amorphous SiO2 with an areal fluorine density of 4.1 atoms/nm², etch step (*O)2SiF2 + HCl(g) → (*O)SiClF2 + *OH (HCl breaking the Si-O back bond; once the site has reacted with 1 HF), Si site with initial bond lengths Si-F 1.56, 1.57 Å and Si-O 1.60, 1.60 Å, breaking the 1.60 Å bond, 1.45 nm² cell / transition-state theory on RPBE//r²SCAN+rVV10 (remark: r2SCAN+rVV10 missed its lab check on barriers; one patch of a glass that a learned potential made; one site of one small amorphous model; the surface is metastable, as it has a lower form) / log10 of the rate of crossing the barrier in s⁻¹ (from the gas at 1 Torr, per free site, 25 °C): -26.0 / log10 of the rate of crossing the barrier in s⁻¹ (from the gas at 1 Torr, per free site, 250 °C): -14.0 / log10 of the rate of crossing the barrier in s⁻¹ (from the gas at 1 Torr, per free site, 600 °C): -7.5